DFT results

Compound, Symmetry, Case, Theory, a-axis lattice constant [angstrom], c-axis length [angstrom], Average distance from the dopant site to its nearest neighbor [angstrom], Lattice volume change on a per-atom basis [%]
Sr3MnN3, P6_3/m, "S dopant on a N site, sublattice concentration 1/12", r2SCAN, 7.761, 5.346, 2.161, 4.398